DFT results

Calculations on zinc tungstate (space group P2/c, No. 13) with DFT (LDA) (remark: the highest of several in any direction) yield a zone-centre longitudinal optic mode frequency of 888 cm-1.
Calculations on NdVO4 (space group I41/amd) with DFT (r2SCAN) (remark: the highest of several in any direction) yield a zone-centre longitudinal optic mode frequency of 955 cm-1.
Calculations on matlockite-type bismuth oxide bromide with DFT (PBEsol) (remark: the highest of several in any direction) yield a zone-centre longitudinal optic mode frequency of 508 cm-1.
With PBE0, we obtain for zirconium trisulfide (space group P2₁/m, No. 11) (remark: the highest of several in any direction) a zone-centre longitudinal optic mode frequency of 562 cm-1.